Simulation summary

Within r2SCAN+rVV10, Be2SiS4 (space group P21) is found to have a D_calc of 2.43 g/cm^3, a signed distance to the hull of all other phases (positive above) of 36 meV/atom and a cohesive energy of 4.54 eV/atom. Within r2SCAN+rVV10, ScSbSe3 (space group R3m) is found to have a D_calc of 5.26 g/cm^3, a signed distance to the hull of all other phases (positive above) of 41 meV/atom and a cohesive energy of 4.11 eV/atom. zinc cyanamide (space group R-3m) was studied in r2SCAN+rVV10, where its D_calc equals 4.18 g/cm^3, its signed distance to the hull of all other phases (positive above) equals 29 meV/atom and its cohesive energy equals 4.88 eV/atom. CsYZnTe3 (space group Cmcm) was studied in r²SCAN, where its D_calc equals 5.02 g/cm^3, its signed distance to the hull of all other phases (positive above) equals -22 meV/atom and its cohesive energy equals 3.50 eV/atom. In the lab, it shows a density of 5.229 g/cm³ (orthorhombic, 153 K, X-ray density). Sr4Sb2Te (space group I-42d) was studied in r2SCAN+rVV10, where its D_calc equals 4.87 g/cm^3, its signed distance to the hull of all other phases (positive above) equals -33 meV/atom and its cohesive energy equals 3.78 eV/atom. dihafnium nitride (space group Fd-3m) was studied in r²SCAN, where its D_calc equals 13.38 g/cm^3, its signed distance to the hull of all other phases (positive above) equals 112 meV/atom, its cohesive energy equals 7.09 eV/atom and its density of states at the Fermi energy equals 0.68 per eV per atom. LaPtSb (space group P63mc) was studied in r²SCAN, where its D_calc equals 9.89 g/cm^3, its cohesive energy equals 5.39 eV/atom and its density of states at the Fermi energy equals 0.208 per eV per atom. Within r²SCAN, FeThTe (space group F-43m) (spin-unpolarized) is found to have a D_calc of 10.16 g/cm^3 and a cohesive energy of 4.64 eV/atom. Within r²SCAN, RaNiO3 (space group R-3m) is found to have a D_calc of 8.25 g/cm^3, a signed distance to the hull of all other phases (positive above) of 105 meV/atom and a cohesive energy of 4.72 eV/atom. ordered Ge0.5Si3.5As3 (space group C2/m) was studied in r²SCAN, where its D_calc equals 3.50 g/cm^3 and its cohesive energy equals 3.92 eV/atom. 3R-MoSe2 (space group R3m) was studied in r2SCAN+rVV10, where its D_calc equals 6.81 g/cm^3, its signed distance to the hull of all other phases (positive above) equals -235 meV/atom and its cohesive energy equals 4.56 eV/atom. As measured, MoSe2 (2H, P63/mmc) has a density of 6.9 g/cm³. As measured, MoSe2 (P63/mmc) has a cohesive energy of 4.55 eV per atom (heats of formation). MnCoSn (space group Pmmn) (spin-unpolarized) was studied in r²SCAN, where its D_calc equals 9.13 g/cm^3, its cohesive energy equals 3.18 eV/atom and its density of states at the Fermi energy equals 1.118 per eV per atom. As measured, MnCoSn (Ni2In type, P63/mmc) has a density of 9.17 g/cm³ (295 K, X-ray density, X-ray powder diffraction). Within r2SCAN+rVV10, Li12B2P3O4(PO4)3 (space group P21) is found to have a D_calc of 2.48 g/cm^3, a signed distance to the hull of all other phases (positive above) of 102 meV/atom and a cohesive energy of 5.02 eV/atom. Within r²SCAN, NaSrCa2Nb4O12 (space group Pm) is found to have a D_calc of 5.07 g/cm^3, a signed distance to the hull of all other phases (positive above) of 26 meV/atom, a cohesive energy of 6.35 eV/atom and a density of states at the Fermi energy of 0.26 per eV per atom. Within r²SCAN, Sr8Zr2Ta19Fe14Co2Ir5Ge5Sb16S8 (space group Imm2) is found to have a D_calc of 9.45 g/cm^3, a signed distance to the hull of all other phases (positive above) of 48 meV/atom and a cohesive energy of 5.45 eV/atom. CeV4O12 (space group P4/nbm) was studied in r²SCAN, where its D_calc equals 3.27 g/cm^3, its signed distance to the hull of all other phases (positive above) equals 15 meV/atom and its cohesive energy equals 6.04 eV/atom. Within r2SCAN+rVV10, CsHgSb (space group I4/mmm) is found to have a D_calc of 4.55 g/cm^3, a signed distance to the hull of all other phases (positive above) of 173 meV/atom and a cohesive energy of 1.73 eV/atom. Fe3Ni (space group Cmmm) was studied in r²SCAN, where its D_calc equals 8.18 g/cm^3, its signed distance to the hull of all other phases (positive above) equals 38 meV/atom, its cohesive energy equals 4.69 eV/atom and its density of states at the Fermi energy equals 0.71 per eV per atom. Within r2SCAN+U, Ti3V2O9 (space group C2/c) is found to have a D_calc of 4.45 g/cm^3 and a signed distance to the hull of all other phases (positive above) of 14 meV/atom. In experiments on it, the density is 4.48 g/cm³ (schreyerite, calculated from X-ray cell). tantalum monosulfide (space group P-6m2) was studied in r²SCAN, where its D_calc equals 11.53 g/cm^3, its signed distance to the hull of all other phases (positive above) equals 256 meV/atom, its cohesive energy equals 6.20 eV/atom and its density of states at the Fermi energy equals 0.58 per eV per atom. Experimentally, TaS (phase not stated) has a density of 9.2 g/cm³. CsGaSi7Te12 (space group P1) was studied in GGA-PBEsol, where its D_calc equals 3.47 g/cm^3 and its signed distance to the hull of all other phases (positive above) equals 33 meV/atom. Within r²SCAN, V3WRe (space group I4mm) is found to have a D_calc of 12.48 g/cm^3, a signed distance to the hull of all other phases (positive above) of 16 meV/atom, a cohesive energy of 6.16 eV/atom and a density of states at the Fermi energy of 0.54 per eV per atom. KNa3Ba4Mg4Ga4Se16 (space group I-4) was studied in r²SCAN, where its D_calc equals 4.27 g/cm^3, its signed distance to the hull of all other phases (positive above) equals 36 meV/atom and its cohesive energy equals 3.69 eV/atom. ScTi2Ru3 (space group P4/mmm) was studied in r²SCAN, where its D_calc equals 8.18 g/cm^3, its signed distance to the hull of all other phases (positive above) equals -4 meV/atom, its cohesive energy equals 6.15 eV/atom and its density of states at the Fermi energy equals 0.31 per eV per atom. Eu2Ag7Zn2In8 (space group C2/m) was studied in r²SCAN, where its D_calc equals 8.64 g/cm^3, its signed distance to the hull of all other phases (positive above) equals 39 meV/atom, its cohesive energy equals 2.68 eV/atom and its density of states at the Fermi energy equals 0.36 per eV per atom. Ca5MnCl12 (space group C2/m) was studied in r2SCAN+U+rVV10, where its D_calc equals 2.36 g/cm^3 and its signed distance to the hull of all other phases (positive above) equals 33 meV/atom. Within r²SCAN, Mg2C (space group P42/mnm) is found to have a D_calc of 2.24 g/cm^3, a signed distance to the hull of all other phases (positive above) of 175 meV/atom, a cohesive energy of 3.50 eV/atom and a density of states at the Fermi energy of 0.10 per eV per atom. When Mg2C (cubic, Fm-3m) is measured, the density is 2.503 g/cm³. NbNiOs (space group Pnma) was studied in r²SCAN, where its D_calc equals 13.40 g/cm^3, its signed distance to the hull of all other phases (positive above) equals 104 meV/atom, its cohesive energy equals 6.60 eV/atom and its density of states at the Fermi energy equals 0.75 per eV per atom. Within r2SCAN+D4, Zr3Te4Se2 (space group C2/m) is found to have a D_calc of 5.77 g/cm^3, a signed distance to the hull of all other phases (positive above) of 8 meV/atom and a density of states at the Fermi energy of 0.07 per eV per atom. Within r²SCAN, Mg5Al6O14 (space group R3) is found to have a D_calc of 3.66 g/cm^3, a signed distance to the hull of all other phases (positive above) of 108 meV/atom and a cohesive energy of 5.90 eV/atom. Within revTPSS, ScCo4In (space group F-43m) is found to have a D_calc of 8.33 g/cm^3 and a density of states at the Fermi energy of 1.39 per eV per atom. RuRh3Be16Al4 (space group R3m) was studied in r²SCAN, where its D_calc equals 4.85 g/cm^3, its signed distance to the hull of all other phases (positive above) equals -7 meV/atom, its cohesive energy equals 4.62 eV/atom and its density of states at the Fermi energy equals 0.12 per eV per atom.